Computed values

According to HSE06 on r²SCAN geometries, an In atom (bonded to 4 O at 2.00 to 2.08 Å) in low-density a-InGaZnO4 model with ρ = 4.75 g·cm⁻³ (quenched structure 1, no defects) (remark: such values missed their lab check, which had only other elements; a learned potential made the glass) has a quadrupole coupling C_Q of ¹¹⁵In of -293 MHz.